Calculated properties

crystal  case  functional  remark  result  lab value
P4/nmm HfSiS(001) on I-42m Cu2HgGeS4(001)  -  r2SCAN+rVV10 with HSE06 band edges  this method failed a lab check: a barrier's change between two metals on one substrate  φBn 0.60 eV; φBp 0.48 eV  -
Ag(111) on a lithium metasilicate-type Li2SiO3(100) substrate  -  r2SCAN+rVV10 with HSE06 band edges  -  φBn 3.66 eV  -
Pd(001) on a Ca-terminated orthorhombic perovskite-type CaZrO3(010) substrate  -  r2SCAN+rVV10 with HSE06 band edges  -  φBn 2.70 eV  -
P4/nmm TaMoN(001) on Pbcn MgTe2O5(110)  -  r2SCAN+rVV10 with HSE06 band edges  this method failed a lab check: a barrier's change between two metals on one substrate  φBn 1.35 eV; φBp 1.92 eV  -
Ga–diamond(110) interface  -  r2SCAN with HSE06 band edges  this method failed its lab check  φBn 4.19 eV; φBp 1.11 eV  -
Co–BeTe(110) interface  -  r2SCAN with HSE06 band edges  this method failed a lab check: a barrier's change between two contacts on one III–V crystal; this method failed a lab check: a barrier's change between two nitrides or other such compounds on Si or Ge  φBn 1.61 eV; φBp 0.80 eV  -
Pnnm PtGe2(010) on P21/c ZrO2(11-1)  -  r2SCAN+rVV10 with HSE06 band edges  this method failed a lab check: a barrier's change between two metals on one substrate  φBn 1.34 eV; φBp 3.86 eV  -
YTe on ZnO(0001)  -  r2SCAN with HSE06 band edges  this method failed its lab check  φBn -0.31 eV; φBp 2.81 eV  -
P63/m Nb3Te4(10-10) on Pca21 ZrO2(100)  -  r2SCAN+rVV10 with HSE06 band edges  this method failed a lab check: a barrier's change between two metals on one substrate  φBn 1.61 eV; φBp 3.89 eV  -
Pm-3m ThTe(110) on Pnma YF3(010)  -  r2SCAN+rVV10 with HSE06 band edges  this method failed a lab check: a barrier's change between two metals on one substrate  φBn 1.96 eV; φBp 8.36 eV  -
Zr3Co–AlN(0001) interface  -  r2SCAN with HSE06 band edges  this method failed its lab check  φBn 2.86 eV; φBp 2.75 eV  -
As in place of Ge or Si at the interface of NiSi0.5Ge0.5(10-1) on Si0.5Ge0.5(111)  1.88×10¹⁴ per cm²  HSE  an idealized interface; the same calculation in r2SCAN failed its lab check  electron barrier height 0.54 eV; Schottky barrier height for holes 0.38 eV  -
substitutional S on the Si site at the TiSi(010)/Si(110) interface  areal density 1.59 × 10¹⁴ cm⁻²  r²SCAN  an idealized interface; this method failed its lab check  electron barrier height 0.24 eV; Schottky barrier height for holes 0.54 eV  -
ErH2–CdSe(10-10) interface  -  r2SCAN with HSE06 band edges  this method failed its lab check; 4f levels left out  φBn -0.48 eV; φBp 1.90 eV  -
Hf2Ni on SiGe(110)  -  r2SCAN with HSE06 band edges  this method failed its lab check  φBn 0.70 eV; φBp 0.33 eV  -
Os on CdTe(001)  -  r2SCAN with HSE06 band edges  this method failed a lab check: a barrier's change between two contacts on one III–V crystal; this method failed a lab check: a barrier's change between two nitrides or other such compounds on Si or Ge  φBn 0.53 eV; φBp 0.72 eV  -
Pd3B–diamond(110) interface  -  r2SCAN with HSE06 band edges  this method failed its lab check  φBn 4.18 eV; φBp 1.12 eV  -
α-FeSi2–AlGaAs2(001) interface  -  r2SCAN with HSE06 band edges  this method failed a lab check: a barrier's change between two contacts on one III–V crystal; this method failed a lab check: a barrier's change between two nitrides or other such compounds on Si or Ge  φBn 1.05 eV; φBp 0.69 eV  -
Ag(111) on a wurtzite-type ZnO(10−10) substrate  -  r2SCAN+rVV10 with HSE06 band edges  -  φBn 0.38 eV  Ag on ZnO: Schottky barrier for electrons 0.99 eV (single crystal, (000-1) face, chemically cleaned, air-exposed, highest value)
P-3m1 ZrTe2(0001) on P63/mmc InSe(0001)  -  r2SCAN+rVV10 with HSE06 band edges  this method failed a lab check: a barrier's change between two metals on one substrate  φBn 0.52 eV; φBp 0.61 eV  -
TaPt2–AlGaN2(10-10) interface  -  r2SCAN with HSE06 band edges  this method failed its lab check  φBn 1.71 eV; φBp 2.47 eV  -
Nb5Te4–CdZnTe2(110) interface  -  r2SCAN with HSE06 band edges  this method failed its lab check  φBn 0.78 eV; φBp 0.69 eV  -
I4/mmm MoSi2(001) on C2/m CuNbO3(110)  -  r2SCAN+rVV10 with HSE06 band edges  this method failed a lab check: a barrier's change between two metals on one substrate  φBn 0.70 eV; φBp 1.54 eV  -
I-43d Cu15Si4(100) on I4/mmm Ba2SnO4(001)  -  r2SCAN+rVV10 with HSE06 band edges  this method failed a lab check: a barrier's change between two metals on one substrate  φBn 0.78 eV; φBp 3.64 eV  -
Mo3Si–Si(001) interface, with interfacial Bi  -  r2SCAN with HSE06 band edges  this method failed its lab check  φBn 0.43 eV; φBp 0.68 eV  -
Au(111) on a Ga2O3(100) (β-gallia type) substrate  -  r2SCAN+rVV10 with HSE06 band edges  -  φBn 1.09 eV  Au on Ga2O3: Schottky barrier for electrons 1.38 eV (film, XPS)
monolayer SnS on NbC(100)  -  r2SCAN+rVV10 with HSE06 band edges  this method failed a lab check: a barrier's change between two contacts, against spectra  φBn 0.613 eV; φBp 1.525 eV  -
YPb3–Ge(110) interface  -  r2SCAN with HSE06 band edges  this method failed its lab check  φBn 0.58 eV; φBp 0.07 eV  -
Im-3m Fe(110) on Pca21 HfO2(110)  -  r2SCAN+rVV10 with HSE06 band edges  this method failed a lab check: a barrier's change between two metals on one substrate  φBn 2.19 eV; φBp 3.85 eV  -
TiIr3–6H-SiC(000-1) interface  -  r2SCAN with HSE06 band edges  this method failed its lab check  φBn 1.43 eV; φBp 1.48 eV  -
P4/mbm Mo3B2(201) on Ia-3d Y3Al5O12(110)  -  r2SCAN+rVV10 with HSE06 band edges  this method failed a lab check: a barrier's change between two metals on one substrate  φBn 1.78 eV; φBp 4.47 eV  -
VNi3 on GaN(10-10)  -  r2SCAN with HSE06 band edges  this method failed its lab check  φBn 0.84 eV; φBp 2.31 eV  -